DFT results

AlCu (P-6m2, No. 187), +2% [1-100] uniaxial strain by AM05 -> density of states within about 0.2 eV of the Fermi level 0.244 states/eV per atom, mean Fermi velocity 8.336 10⁵ m/s, energy relative to the unstrained cell 1.475 meV/atom, uniaxial stress, positive in tension 2.272 GPa
Cu2PtWO6 (R-3, No. 148), in the unit cell of Cu2NiWO6 by PBE+U -> calculated band gap 0.24 eV
Mg2PBr (R3m, No. 160) by PBE+D3(BJ) -> bulk modulus 32 GPa
alpha-NaBH4 (F-43m) by DFT (PBEsol) -> volume 9.0 Å³/atom
VSSe (P-6m2, No. 187) by DFT (PBE) -> magnetic moment 0.25 μB/atom
AgMgHBr2 (Pmmm, No. 47) by MACE-MPA-0 (machine-learned potential) -> volume 20.7 Å³/atom
Si3GeSn2 (P3m1, No. 156) by DFT (PBE) -> density of states within about 0.2 eV of the Fermi level 0.250 states/eV per atom
β-quartz SiO2 by r2SCAN meta-GGA -> static dielectric constant 4.3 [expt.: SiO2 (amorphous, fused silica): static permittivity = 3.78]